Within rVV10, ReMo3O12 [Pm, No. 6] is found to have a mean bond length between the Re site and its 5 nearest neighbours of 1.873 Å.